Simulation summary

- electron-impact dissociative attachment of AlHBr2 gas forming AlHBr and Br⁻: ωB97M-V//ωB97X-D3(BJ) (remark: not checked against measurements) thermochemical threshold energy at 0 K 1.07 eV
- gas-phase dissociative electron attachment e⁻ + BMe(OH)2 → BMe(OH)⁻ + OH: r2SCAN-D4//ωB97X-D3(BJ) (remark: not checked against measurements) thermochemical threshold energy at 0 K 6.11 eV